First-principles data

[DFT-r2SCAN] Ca-Pt-Au compound Ca6Pt5Au (space group Immm, No. 71), (001)-oriented surface, film 22.0 angstroms in thickness: density of states within about 0.2 eV of the Fermi level = 0.184 states/eV per atom